Calculations on tetragonal B2NP in No. 122 with r²SCAN (remark: without LO-TO splitting) yield a highest zone-center phonon frequency of 930 cm⁻¹.